TaRu (P4/mmm)
functional: DFT (PBEsol)
θD^el: 305.8 K

monoclinic Ga5PAs4 (Cm)
functional: GFN1-xTB (tight binding)
θD^el: 291.0 K